{"formula": "dissociation of adsorbed MoBr4 into adsorbed MoBr3 and Br on Mo/Si-terminated tetragonal MoSi2(110)", "xc": "harmonic transition-state theory on r2SCAN+rVV10//rev-vdW-DF2", "remark": "the same calculation in rev-vdW-DF2 missed its lab check on barriers", "log10 of the forward rate constant in s⁻¹ at 200 °C": 7.9, "log10 of the forward rate constant in s⁻¹ at 300 °C": 9.0, "log10 of the forward rate constant in s⁻¹ at 400 °C": 9.7, "log10 of the site-normalized backward rate constant in s⁻¹ at unit coverages, 300 °C": 13.1, "log10 of the reaction probability per gas-surface collision at 300 °C": 0.0}
{"formula": "the aqueous cleavage of the Ge-S bond of Ge(OH)3-SGeH3 (a cluster model of sulfur-passivated germanium) by OH⁻", "case": "3 further explicit waters, etchant at 1 mol/L, associative path", "xc": "LC-ωPBE-D3(BJ)/SMD//B3LYP-D4", "remark": "this method missed its lab check", "Gibbs free energy of the reactant complex relative to the separated reactants at 25 °C [kJ/mol]": -7.3, "first transition-state free energy referenced to the reactants at infinite separation (germanium–oxygen bond formation, 25 °C) [kJ/mol]": 39.2, "ΔG(INT) vs. separated reactants (adduct, 25 °C) [kJ/mol]": 1.2, "Gibbs free energy change ΔG on going from the separated reactants to the second TS (Ge–S scission) at 25 °C [kJ/mol]": 11.8, "Gibbs free energy of the product complex relative to the separated reactants at 25 °C [kJ/mol]": -17.4}
{"formula": "reaction GeF(NH2)2(g) → Ge(NH2)2(g) + F(g)", "xc": "PBE0-D3(BJ)//ωB97X-D3(BJ)", "remark": "not checked against measurements", "bond dissociation energy at 0 K [eV]": 3.27}
{"formula": "non-crystalline Si3N4 with 4.3 surface NH2 and 4.3 surface NH per square nanometer", "case": "reaction N-H* + Si2H6 → N-SiH3* + SiH4, A = 1.16 nm² per cell", "xc": "r2SCAN+rVV10", "remark": "this method missed its lab check on barriers; a lower path may exist; its edge-sharing tetrahedra may be unusually reactive; one patch of a glass that a learned potential made; the slab has a lower form", "surface reaction barrier starting from the adsorbed state [eV]": 1.41, "transition-state level, with the zero of energy at the separated reactants [eV]": 0.92}
{"formula": "bare CoSi2(111) slab whose topmost trilayer is Si–Co–Si", "case": "N atom (bonded to 2 H and N) of intact adsorbed N2H4, coverage 0.91 × 10¹⁴ cm⁻²", "xc": "r2SCAN ΔSCF on r2SCAN+rVV10 geometries", "remark": "its lab check passed, but had no case like this", "N 1s core-electron binding energy (CEBE) from E_F on a scale anchored to one measured line [eV]": 399.85}
{"formula": "Al on the Ga site at the 180° domain boundary on the (10-10) plane in wurtzite GaN", "case": "inversion domain boundary of zigzag IDB* type, charge state 0, wall area per defect 99 Å², wall advancing as a flat plane", "xc": "LDA on r2SCAN+rVV10 geometries", "remark": "not checked against measurements", "ΔE‡ of the domain-wall step through the defect, easier direction [eV]": 3.504, "harder-direction activation barrier for a domain-wall step across the defect [eV]": 3.520, "largest overall uphill energy for the domain wall to get past the defect, easier of the two directions [eV]": 3.511, "overall energy barrier for the domain wall to pass the defect, harder direction [eV]": 3.520, "DW migration barrier, defect-free, same wall area [eV]": 3.459}
{"formula": "Ru(0001) (clean surface)", "case": "surface Ru atom (bonded to 9 Ru, and to Si of the adsorbate; level with the adsorbate-free surface's top heavy atom) beside reacted Si(nPr)Cl3 (split into C3H7Cl2Si (on Ru) and Cl (on Ru)), coverage 0.99 × 10¹⁴ cm⁻²", "xc": "r2SCAN+rVV10", "remark": "other products may be lower", "minimum Ru–Ru bond length [angstrom]": 2.59, "largest bond length d(Ru–Ru) [angstrom]": 2.76, "surface–adsorbate Ru–Si bond length [angstrom]": 2.29}
{"formula": "amorphous phase of Si4O5N2", "case": "reaction Si-N + NH3 → Si-NH2 + H-N of one molecule with one Si-N bond, one representative bond, length 1.76 Å, reacting Si center with 3 O and 1 N neighbors, departing N with 3 Si at 111° and 119° relative to the bond", "xc": "r2SCAN+rVV10", "remark": "a learned potential made the glass", "ZPE correction to the energy of the reactant complex (relative to the isolated molecule and pristine glass) [eV]": 0.11, "ZPVE contribution to the reaction energy ΔE_r (w.r.t. the gas-phase reactant and guest-free glass) [eV]": 0.12}
{"formula": "gaseous C7F8", "case": "name: octafluorotoluene", "xc": "PBE0-D3(BJ)//ωB97X-D3(BJ)", "remark": "not checked against measurements", "negative-ion vertical detachment energy [eV]": 2.02}
{"formula": "the aqueous cleavage of the Si-H bond of Si(SiH3)3-H (a cluster model of silicon) by HF with H3O⁺", "case": "3 further explicit waters, etchant at 1 mol/L, its parts already together, direct path with no adduct", "xc": "PBE0-D3(BJ)/SMD//B3LYP-D4", "remark": "this method missed its lab check", "ΔG‡ at 25 °C (maximum rise in G from the reactants or any prior minimum) [kJ/mol]": 113.5, "log10 of the reaction rate per bond in 1/s from the Eyring equation at 25 °C with the preassociated etchant complex at 1 M": -7.1}
{"formula": "gas-phase reaction Hf(NiPr2)(OMe)3 → Hf(OMe)3 + NiPr2", "xc": "r2SCAN-D4//PBE0-D3(BJ)", "remark": "not checked against measurements", "bond dissociation enthalpy at 298 K [kJ/mol]": 346.8}
{"formula": "a-In-Zn-O (cation ratio In:Zn = 1:1)", "case": "O atom (bonded to 2 In and 1 Zn; 3.70 Å from the defect) at interstitial H (charge -1; as H on metal; nearest metals Zn at 1.7 Å, Zn at 1.8 Å, In at 2.8 Å, Zn at 2.9 Å and Zn at 3.1 Å)", "xc": "r²SCAN", "remark": "such values missed their lab check; a learned potential made the glass; usually not the lowest form at this charge", "oxygen-17 quadrupolar coupling C_Q [MHz]": 4.56, "asymmetry η_Q of the quadrupole coupling tensor": 0.38}
{"formula": "wurtzite CdSe", "case": "interstitial Zn (Zn_i), atoms exchanged with reservoirs of the pure elements", "xc": "rev-vdW-DF2 with HSE06 band edges", "remark": "a lower state may be missing; the guest may have taken a host atom's site; not checked against measurements", "defect formation enthalpy with the Fermi energy at midgap [eV]": 0.30, "energetically most favorable charge state, Fermi level halfway between VBM and CBM [e]": 2}
{"formula": "amorphous SiO2 with 4.1 OH/nm²", "case": "reaction O-H* + RuO4 → O-RuO3(OH)* at a full inhibitor layer of acetic acid (bound by AcOH + OH* → C2H3O2* + H2O; 3.4 per nm²), in-plane cell area 1.45 nm², pressure of the gas 10 Pa", "xc": "transition-state theory on r2SCAN+rVV10", "remark": "not checked against measurements; one patch of a glass that a learned potential made; the product can fall back, so it assumes a further step that takes 1 s; the slab has a lower form; with estimated vibrations", "log10 of the net rate per site in s⁻¹ at 150 °C, for this reaction in the absence of competing ones": -24.8, "log10 of the net rate per site in s⁻¹ at 250 °C, for this reaction in the absence of competing ones": -22.4, "log10 of the net rate per site in s⁻¹ at 350 °C, for this reaction in the absence of competing ones": -20.7}
{"formula": "SrZn2", "sg": "Imma", "case": "r2SCAN structure, axes a < c < b", "xc": "PBEsol + Boltzmann transport with a constant relaxation time", "remark": "the same calculation in r2SCAN missed its lab check on Hall coefficients for a constant mean free path; a component's sign depends on the scattering that is assumed", "ordinary low-field Hall coefficient R_H for B ∥ a at 295 K (negative for electrons) [×10⁻¹⁰ m³/C]": -3.49, "295 K ordinary Hall coeff. (low field, B along b, − for electrons, + for holes) [×10⁻¹⁰ m³/C]": 3.92, "low-field ordinary Hall coefficient R_H at 295 K for B ∥ c [×10⁻¹⁰ m³/C]": 2.91, "orientation-averaged normal Hall coefficient at 295 K (low field, negative for n-type conduction) [×10⁻¹⁰ m³/C]": 1.12}
{"formula": "amorphous oxide with a metal composition of In:Ga:Zn = 5:1:3", "case": "Zn atom (bonded to 4 O; 2.42 Å from the defect) at interstitial H (charge +1; as a hydroxyl; nearest metals Zn at 2.4 Å, In at 2.7 Å, In at 2.9 Å, In at 2.9 Å and In at 2.9 Å)", "xc": "LAK on r2SCAN geometries", "remark": "such values missed their lab check; a learned potential made the glass; includes a lasting rearrangement of the glass", "⁶⁷Zn C_Q [MHz]": -16.9}
{"formula": "the gas-phase reaction Ge2H6 + NH3 → GeH2(GeH3)(NH2) + H2", "xc": "PBE0-D3(BJ)", "remark": "not checked against measurements", "heat of reaction at 298 K (ΔH, negative if exothermic) [kJ/mol]": 23.3, "reaction entropy at a temperature of 298 K and a pressure of 1 bar [J/(mol K)]": -11}
{"formula": "amorphous InGaZnO4 (cooled at 270 K/ps)", "case": "O atom (bonded to 1 In and 3 Zn; 3.37 Å from the defect) at interstitial H (charge -1; as H on metal; nearest metals Zn at 1.7 Å, In at 1.8 Å, Ga at 2.5 Å, Zn at 3.3 Å and Zn at 3.3 Å)", "xc": "r²SCAN", "remark": "not checked against measurements; a learned potential made the glass; usually not the lowest form at this charge; without the cell's charged background, about 0.2 eV higher per unit of positive charge; with the core hole its sign may differ", "ΔE_B(O 1s, initial state) with respect to the pristine-film O average [eV]": 0.00, "initial-state oxygen 1s core-electron binding energy minus that of the same atom without the defect [eV]": 0.05}
{"formula": "the gas-phase reaction cyclo[C(CH2CH3)(SiI3)CHCHCHCH] → cyclo[C(CH2CH3)(SiI2)CHCHCHCH] + I", "xc": "r2SCAN+rVV10//PBE0-D3(BJ)", "remark": "not checked against measurements", "ΔH_rxn at 298 K [kJ/mol]": 272.2}
{"formula": "bare Mo(110) versus 4H-SiC(0001), with one OH on each top Si atom", "case": "initial uptake of MoF6 with no inhibitor, precursor at 10 Pa", "xc": "transition-state theory on rev-vdW-DF2//r2SCAN+rVV10 (no better than guessing on published processes)", "remark": "this method missed its lab check on sticking probabilities; first steps on ideal surfaces, not a film's selectivity; this approach missed its lab check on selectivity; uptake on Mo(110) may be too high; uptake on hydroxylated SiC may be too high", "lg of the uptake rate on Mo(110) relative to that on hydroxylated SiC, at 250 °C": 6.8, "lg of the uptake rate on Mo(110) relative to that on hydroxylated SiC, at 400 °C": 6.4, "lg of the uptake rate on Mo(110) relative to that on hydroxylated SiC, at 550 °C": 6.0}
{"formula": "polar o-ZrO2 with 6.25% of the cations replaced by Ti", "case": "(001) film, biaxial strain ε = -1%, one quasi-random cation arrangement in a Zr30Ti2O64 cell", "xc": "HSE06 on r2SCAN+rVV10 geometries", "remark": "not checked against measurements", "calculated energy gap (counting any defect levels) [eV]": 4.71}
{"formula": "reaction CrO3⁺(g) → CrO2(g) + O⁺(g)", "xc": "ωB97M-V//ωB97X-D3(BJ)", "remark": "not checked against measurements; unsure, as CCSD(T) disagrees; the double hybrid and the other functionals disagree", "0 K dissociation energy [eV]": 6.26}
{"formula": "α-Al2O3", "case": "interstitial Rh (Rh_i), N↑ − N↓ equivalent to 0 μB at q = +3 and 1 μB at q = +2, higher-lying local minimum at q = +3", "xc": "HISS", "total mass-weighted distortion ΔQ (+3/+2) [amu^½ Å]": 1.47, "ΔR_max between charge states +3 and +2 [angstrom]": 0.18}
{"formula": "α-GaN", "case": "Cu substituting for Ga (CuGa), charge state -1, 1 unpaired electron", "xc": "HSE", "Cu self-force constant along the softest principal axis [eV/Å²]": 7.7, "middle eigenvalue of the on-site force-constant matrix of Cu [eV/Å²]": 8.1, "maximum principal value of the onsite force-constant tensor Φ_ii of the copper atom [eV/Å²]": 13.3}
{"formula": "orthorhombic NiSi", "sg": "Pnma", "case": "freestanding 0.84 nm (001) film, atomic layers: 12, termination: Si on Ni (both surfaces), as-cut outer layer spacing: 0.59 Å, temperature: 300 K, current direction: [010], projection: atomic spheres", "xc": "r²SCAN", "remark": "a slightly lower magnetic state may exist", "G_layer/G_total (ballistic, layer 1 from the top, Si) [%]": 6.0, "G_layer/G_total (ballistic, layer 2 from the top, Ni) [%]": 14.6, "G_layer/G_total (ballistic, layer 3 from the top, Ni) [%]": 11.4, "G_layer/G_total (ballistic, layer 4 from the top, Si) [%]": 3.1, "G_layer/G_total (ballistic, layer 5 from the top, Si) [%]": 2.7, "G_layer/G_total (ballistic, layer 6 from the top, Ni) [%]": 12.2}
{"formula": "isolated neutral Ir–Pb diatomic system", "case": "lowest state found, referenced to the free atoms", "xc": "scalar-relativistic PBE0", "remark": "not checked against measurements", "energy relative to the separated atoms at R = 1 Å [eV]": 373.9, "energy relative to the separated atoms at R = 1.1 Å [eV]": 239.4}
{"formula": "gas-phase dissociative ionization e⁻ + BaMe → Ba⁺ + CH3 + 2 e⁻", "xc": "ωB97M-V//ωB97X-D3(BJ)", "remark": "not checked against measurements", "0 K thermochemical threshold energy [eV]": 6.96}
{"formula": "the gas-phase dissociative ionization e⁻ + Pt(CO)2(OH2) → Pt(CO)(OH2)⁺ + CO + 2 e⁻", "xc": "r2SCAN-D4//ωB97X-D3(BJ)", "remark": "not checked against measurements", "0 K thermochemical threshold energy [eV]": 9.56}
{"formula": "gas-phase electron-impact dissociative ionization e + SnClBr3 → SnClBr2⁺ + Br + 2e", "xc": "r2SCAN-D4//ωB97X-D3(BJ)", "remark": "not checked against measurements", "0 K thermochemical threshold energy [eV]": 11.39}
{"formula": "gaseous RuMe2", "case": "name: dimethylruthenium", "xc": "ωB97M-V//ωB97X-D3(BJ)", "remark": "not checked against measurements", "ionisation energy (vertical) [eV]": 7.49, "AIE [eV]": 7.39, "vertical EA [eV]": 0.59}
{"formula": "gas-phase ion-pair dissociation e⁻ + Te(SiH3)Cl → Te(SiH3)⁺ + Cl⁻ + e⁻", "xc": "ωB97M-V//ωB97X-D3(BJ)", "remark": "not checked against measurements", "0 K thermochemical threshold energy [eV]": 7.43}
{"formula": "the gas-phase dissociative electron attachment e⁻ + MeCHO → CH3CO + H⁻", "case": "parent molecule: acetaldehyde", "xc": "CCSD(T)//ωB97X-D3(BJ)", "remark": "not checked against measurements", "0 K thermochemical threshold energy [eV]": 3.05}